rhombohedral In3RhCa2 in R-3m
functional: PBEsol
electronic DOS in a window of about ±0.4 eV centered on the Fermi energy: 0.529 states/eV per atom

LaPd4Al in Cmmm, neutral La interstitial, 36-atom cell, from the pure elements
functional: r2SCAN+SOC
remark: doubtful: it includes the strain energy of another functional's geometry
defect formation enthalpy ΔH_f: 2.10 eV

cubic TlCl(001) in Fm-3m, 12.7 Å film
functional: TASK
VBM depth below vacuum: 5.94 eV

tetragonal Bi2PdLa in P4/nmm
functional: SCAN+rVV10
computed E_gap: 0.00 eV

ZrTi2In5 in I4/mmm, neutral Ti vacancy, 32-atom cell
functional: PBEsol
electronic DOS in a window of about ±0.4 eV centered on the Fermi energy: 0.581 states/eV per atom

fcc Pd, Ag substitutional, 1 in 27
functional: SevenNet-0 (machine-learned potential)
substitution energy: -0.05 eV

trigonal AlGa3P3Sb in P3m1, Ni-on-Al substitution (next to 3 P and 1 Sb), 1 in 6
functional: r2SCAN
substitution energy: 1.61 eV

MgTi2Pd4Zn in R-3m
functional: HSE06
electronic DOS in a window of about ±0.4 eV centered on the Fermi energy: 0.598 states/eV per atom